Computed values

We ran r²SCAN on Zn3Y3Ge2 (space group Cmcm) and found that its reflectance (450 nm) is 40 %, its reflectance (550 nm) is 49 %, its reflectance (633 nm) is 48 % and its reflectance (650 nm) is 47 %.